Computed values

When a neutral selenium antisite on the bismuth site in Bi₂O₂Se (bismuth oxyselenide) (I4/mmm) (relative to the pure elements, supercell of 25 atoms) is calculated with SevenNet-l3i5 (machine-learned potential), the formation energy is 2.77 eV.